DFT-PBEsol gives Pb1 Te2 [I4/mcm, #140] (+2.25% shear strain between [110] and [001]) a density of states within about 0.2 eV of the Fermi level of 0.170 states/eV per atom, an energy relative to the unstrained cell of 1.201 meV/atom and a shear stress of 0.528 GPa.
hybrid DFT (HSE06) predicts that CaF2-type NiSi2 (-1.5% biaxial strain in the (110) plane) has a density of states within about 0.2 eV of the Fermi level of 0.234 states/eV per atom, a mean Fermi velocity of 7.358 10⁵ m/s, an energy relative to the unstrained cell of 3.395 meV/atom and a mean in-plane stress, positive in tension of -3.279 GPa.